DFT results

[GGA-PBE] ZnSiN₂ (zinc silicon nitride) in No. 166, (112̄0) surface plane, 5.7 Å thin film: average nearest-neighbor distance = 1.838 Å, z_max − z_min of the slab's atomic positions = 4.633 Å, smallest interatomic separation = 1.735 Å
[GGA-PBEsol] InN in F-43m, (110) surface, 7.1 Å film: average nearest-neighbor distance = 2.098 Å, z_max − z_min of the slab's atomic positions = 5.380 Å, smallest interatomic separation = 2.057 Å
[GGA-PBE] La₂Na₂OSb₂ in No. 44, (100) surface plane, 9.4 Å thin film: average nearest-neighbor distance = 2.687 Å, z_max − z_min of the slab's atomic positions = 7.363 Å, smallest interatomic separation = 2.187 Å
[GGA-PBE] V4GaS8 in F-43m, (001) surface, 9.8 Å film: average nearest-neighbor distance = 2.303 Å, z_max − z_min of the slab's atomic positions = 7.679 Å, smallest interatomic separation = 2.222 Å
[GGA-PBE] Ta2ReRu in Fm-3m, (110) surface, 9.0 Å film: average nearest-neighbor distance = 2.686 Å, z_max − z_min of the slab's atomic positions = 6.782 Å, smallest interatomic separation = 2.615 Å
[GGA-PBEsol] HfK₂S₆Sb₂ in No. 147, (101̄0) surface plane, 17.6 Å thin film: average nearest-neighbor distance = 2.608 Å, z_max − z_min of the slab's atomic positions = 15.84 Å, smallest interatomic separation = 2.409 Å
[PBE+D3(BJ)] Zr3SnS8 in P-3m1, sheet, 3 layers: average nearest-neighbor distance = 2.567 Å, z_max − z_min of the atomic positions = 14.44 Å, mean interlayer distance = 5.748 Å
[r²SCAN+D3(BJ)] BiSbSeTe₂ in No. 10, 2D form, 1-layer-thick film: average nearest-neighbor distance = 2.995 Å, z_max − z_min of the atomic positions = 7.188 Å, unit cell dimension a = 4.234 Å, cell length b = 7.348 Å